r2SCAN predicts that a neutral Th vacancy in ThGeSe in I4/mmm (30-atom cell, from the pure elements) (remark: doubtful) has a formation enthalpy of 5.33 eV.
r2SCAN+SOC gives a neutral Zr-on-Hf antisite defect (ZrHf) in HfZrC2 in R-3m, rhombohedral (28-atom supercell, referenced to the pure elements) (remark: doubtful: it includes the strain energy of another functional's geometry) a formation enthalpy of 0.16 eV.
SevenNet-0 (machine-learned potential) gives a neutral K monovacancy (VK) in KFe2As2 in I4/mmm, tetragonal (25-atom supercell, referenced to the pure elements) a formation enthalpy of 1.27 eV.
LAK gives a neutral Se monovacancy (VSe) in millerite-type NiSe (supercell of 30 atoms, under selenium-rich conditions) (remark: doubtful: it includes the strain energy of another functional's geometry) a formation enthalpy of 1.32 eV.